Calculated properties

1. Pb₇SeTe₆ in C2/m: DFT-PBEsol (remark: doubtful) harmonic mean of the directional hole effective masses 0.109 m0
2. Pb2SnSe2Te in P3m1, at 1.5 GPa: DFT-PBEsol (remark: doubtful: the gap is so narrow that the bands may be crossed or inverted) computed E_g^dir 0.133 eV
3. La₂NiSiS₆ in P4/mmm, 5 GPa: DFT-r2SCAN volume 18.3 Å^3/atom
4. RbNiCl3 in P63/mmc, -1% uniaxial strain along [0001]: PBE+U magnetic moment 0.40 μB/atom
5. Ga₅P₃As₂ in R3m: MACE-MPA-0 (machine-learned potential) (remark: without LO-TO splitting) highest Γ-point phonon frequency 356 cm-1
6. MgMo₄Al in C2/m: PET-OMat-S (machine-learned potential) bulk modulus K 144 GPa
7. wurtzite GaN in P63mc, +0.8% biaxial strain in the (11-20) plane: DFT-PBEsol elastic strain energy 1.736 meV/atom, mean in-plane stress (negative in compression) 3.050 GPa
8. ferroelectric LiNbO₃: DFT-r2SCAN computed E_g^dir 3.972 eV; vs measured: smallest direct gap 3.8 eV (single crystal, optical absorption)